AM05 predicts that a neutral Si interstitial in Ba5Ga5Si (space group P-6m2) (33-atom cell, from the pure elements) (remark: doubtful: it includes the strain energy of another functional's geometry) has a formation energy E$_f$ of 0.2 eV.
vdW-DF2 predicts that a neutral Zn vacancy (9-fold site) in Zr2Zn3 (space group P4/mbm) (30-atom cell, Zr-rich) (remark: doubtful: it includes the strain energy of another functional's geometry) has a formation energy E$_f$ of 0.6 eV.
PBEsol gives a neutral selenium-site vacancy in ZrSnS$_3$Se (space group Imm2) (24-atom supercell, referenced to the pure elements) a formation energy E$_f$ of 1.5 eV.
PBEsol predicts that a neutral Ir vacancy (site 1 of 2) in ZrTaIr6 (space group P4/mmm) (32-atom cell, from the pure elements) has a formation energy E$_f$ of 3.3 eV.
r2SCAN gives a neutral Zr vacancy (8-fold site) in Zr3AgZn2 (space group P4/mmm) (24-atom cell, from the pure elements) a formation energy E$_f$ of 2.0 eV.
optB86b-vdW predicts that a neutral In vacancy in Mg6ZnIn2 (space group P-62m) (27-atom cell, from the pure elements) (remark: doubtful: it includes the strain energy of another functional's geometry) has a formation energy E$_f$ of 1.1 eV.
rSCAN predicts that a neutral arsenic-site vacancy (8-fold site) in NaBe$_4$As$_3$ (space group R$\bar{3}$m) (32-atom supercell, referenced to the pure elements) (remark: doubtful: it includes the strain energy of another functional's geometry) has a formation energy E$_f$ of 2.9 eV.
r2SCAN gives neutral hydrogen at an interstitial site in Ca$_2$Pt$_4$GaSi$_3$ (space group P$\bar{4}$m2) (40-atom supercell, referenced to the pure elements) a formation energy E$_f$ of 0.4 eV.
PBEsol predicts that a neutral gallium-site vacancy in AuGaSe$_2$ (space group Cc) (32-atom supercell, referenced to the pure elements) has a formation energy E$_f$ of 3.1 eV.
optB86b-vdW gives a neutral Cu vacancy (16-fold site) in ScCu5 (space group F-43m) (48-atom cell, Cu-rich) (remark: doubtful: it includes the strain energy of another functional's geometry) a formation energy E$_f$ of 1.4 eV.
MACE-MPA-0 (machine-learned potential) gives neutral ruthenium on the manganese site in MnRuFeAl (space group R3m) (32-atom supercell, referenced to the pure elements) a formation energy E$_f$ of 1.2 eV.
HSE06 predicts that a neutral copper-site vacancy in TaPdCu$_4$ (space group F$\bar{4}$3m) (24-atom supercell, referenced to the pure elements) (remark: doubtful: it includes the strain energy of another functional's geometry) has a formation energy E$_f$ of 0.7 eV.